First-principles data

At the r2SCAN+rVV10 level, a free-standing ZrO₂ slab (parent phase: monoclinic P21/c, orientation: (010), cation layers: 6) (27 Å² surface cell with 2 O chemisorbed on each side of the slab in a peroxide configuration) (remark: not checked against measurements) shows a surface stress along the 5.13 Å cell edge (tensile positive) of -0.38 N/m, a surface stress perpendicular to the 5.13 Å cell edge (tensile positive) of 4.27 N/m and a surface shear stress magnitude along the 5.13 Å cell vector of 0.99 N/m.